Calculated properties

monoclinic NiBiF5 (C2/c, monoclinic), substitutional O on the F site (O_F) (site 1 of 3), 1/20 substitution by r²SCAN+rVV10 (remark: not the ground state) → total magnetic moment per cell 9 Bohr magnetons, largest local spin magnetic moment μ_spin 1.911 Bohr magnetons
tetragonal ordered Ge0.25Si0.75 (P-4m2, tetragonal), substitutional Sn on the Si site (Sn_Si) (site 3 of 4), 1/24 substitution by rev-vdW-DF2 → calculated largest gap near E_F 0.435 eV, calculated E_gap (HOMO-LUMO) 0.435 eV
triclinic Si5CGe4 (P1, triclinic) by rMS-RPBEl → density of states N(E) averaged over approximately E_F ± 0.4 eV 0.045 states/eV per atom
(100)-oriented tetragonal Cs3H2F surface (I4/mmm, tetragonal), 8.7 Å thick layer by HSE06 → E_vac − E_VBM 3.45 eV
monoclinic In2Ga3PSb4 (Cm, monoclinic), neutral Ga vacancy (V_Ga) (next to 3 P and 1 Sb), relative to the pure elements, supercell of 30 atoms by LDA (remark: doubtful: it includes the strain energy of another functional's geometry) → defect formation enthalpy ΔH_f 2.43 eV
monoclinic Sr2PtI (P21/m, monoclinic) by LDA → density of states N(E) averaged over approximately E_F ± 0.4 eV 0.384 states/eV per atom
AgAu4In (C2) by SevenNet-l3i5 (machine-learned potential) → isotropic aggregate V_S 0.809 km s⁻¹, Θ_D (elastic) 103.4 K
trigonal MgZn7S7Se (P3m1, trigonal), substitutional As on the S site (As_S) (site 6 of 7), 1/21 substitution by r2SCAN → substitution energy E_sub 2.78 eV
monoclinic Sn2GeSi3N8 (Cc, monoclinic) by r2SCAN → average high-frequency dielectric constant 4.683, mean long-wavelength refractive index 2.164
(11-20)-oriented rhombohedral CdInSbSe surface (R3m, rhombohedral), 6.7 Å thick layer by r2SCAN → CBM depth below vacuum 3.99 eV
HfSbS4 (C2/m) by r²SCAN+D3(BJ) → average layer spacing d_avg 5.882 Å
(100)-oriented tetragonal Co2B surface (I4/mcm, tetragonal), 4.9 Å thick layer by HSE06 → magnetic moment per atom 1.00 μB per atom
cubic Y4AsSe3 (Pm-3m, cubic) by PBEsol → cell parameter a 5.702 Å
Sc2ZrCoCu2Al3 (Amm2), neutral Cu-on-Sc antisite, 36-atom cell by PBEsol → density of states N(E) averaged over approximately E_F ± 0.4 eV 0.804 states/eV per atom
monoclinic InAlPSb (Cc, monoclinic) by SCAN (remark: doubtful) → CBM effective mass 0.09 mₑ
SrCa2LaNi8 (R3m) by TM (remark: doubtful: it includes the strain energy of another functional's geometry) → ΔE_f -0.08 eV atom⁻¹
(110)-oriented cubic MgScPtAu surface (F-43m, cubic), 11.5 Å thick layer by HSE06 → work function φ 3.91 eV
tetragonal La4Ge2As (I-42d, tetragonal), substitutional Al on the Ge site (Al_Ge), 1/8 substitution by HISS → density of states N(E) averaged over approximately E_F ± 0.4 eV 0.594 states/eV per atom
monoclinic Cs4Rb4ZnHgBi4 (C2/m, monoclinic) by r2SCAN → CBM effective mass 0.25 mₑ
(11-20)-oriented hexagonal Y2PTe surface (P63/mmc, hexagonal), 8.1 Å thick layer by HSE06 → density of states N(E) averaged over approximately E_F ± 0.2 eV 0.420 states/eV per atom
CdSiPAs (I212121) by r2SCAN → bulk modulus B 76 GPa
monoclinic NbTi2SnS8 (C2, monoclinic), 2D sheet, 2L by rev-vdW-DF2 → calculated VBM–CBM gap 0.00 eV
LuSeO3F (P21/m) by HSE06 → calculated E_g^dir 5.645 eV
Pd5SnSe2, neutral Sn-on-Se antisite defect (Sn_Se) in a sheet, relative to the pure elements, supercell of 32 atoms by HSE06 (remark: doubtful: it includes the strain energy of another functional's geometry) → defect formation enthalpy ΔH_f 0.15 eV
rhombohedral CoPt3Se6 (R-3, rhombohedral) by rVV10 (remark: doubtful: it includes the strain energy of another functional's geometry) → ΔE_f -0.16 eV atom⁻¹
trigonal InGaSTe (P-3m1, trigonal), 2D sheet, layer number N = 1 by HSE06+D3 → mean nearest-neighbor separation 2.572 Å, separation of the outermost nuclei along the surface normal 5.098 Å, cell parameter a 3.943 Å
cubic ordered W0.25Mo0.75 (Fm-3m, cubic), substitutional Fe on the Mo site (Fe_Mo) (next to 4 Mo and 4 W), dopant: Fe, 4.17% by HSE06 (remark: doubtful: the k-mesh, or the interpolation on it, may be too coarse) → total magnetic moment per cell 2 Bohr magnetons
tetragonal ZrMnFeP2 (I-4m2, tetragonal), substitutional Sc on the Zr site (Sc_Zr), 1/5 substitution by r2SCAN → cell parameter a 3.780 Å, c lattice constant 9.010 Å, mean dopant–neighbour distance over the 16 closest atoms 2.929 Å, volume change per atom 0.055 %
rhombohedral Ca3TaNb3N8 (R-3m, rhombohedral), neutral Ca vacancy (V_Ca), relative to the pure elements, supercell of 30 atoms by MACE-MPA-0 (machine-learned potential) → defect formation enthalpy ΔH_f 2.69 eV
monoclinic NbAu5 (P2/m, monoclinic) by PBEsol+DMFT → long-time d-shell moment in the paramagnet (maximum over sites) 0.640 Bohr magnetons, largest instantaneous d-shell magnetic moment 1.902 Bohr magnetons, quasiparticle mass enhancement 1.338
monoclinic Y6Pd3In22Sn2 (P2, monoclinic), middle pair by r2SCAN → shortest Sn–Sn distance 4.484 Å
Ga3PAsSb (Pmn21) by r2SCAN → calculated largest gap near E_F 0.466 eV, calculated E_gap (HOMO-LUMO) 0.466 eV